DFT results

r²SCAN predicts that LiNi₂Pr₂ (310) in P4/mbm, No. 127 (ISPIN = 1) has a work function of 2.87 eV.
GGA-PBE gives the (001) surface of SrRh2P2 in I4/mmm a work function of 1.69 eV.
r2SCAN+rVV10 predicts that AcPtSn (100) in P2₁/c, No. 14 has a work function of 3.58 eV.
r²SCAN predicts that the (010) surface of Nb3Ru2CuSn3 in Cc has a work function of 4.40 eV.